1. Al1 Mg2 Zn2 [P4/mbm]: DFT-PBEsol (remark: without LO-TO splitting) highest optical phonon frequency at Γ 282 cm⁻¹
2. YMnAu4 [P4/mmm]: DFT-PBEsol (remark: without LO-TO splitting) highest optical phonon frequency at Γ 186 cm⁻¹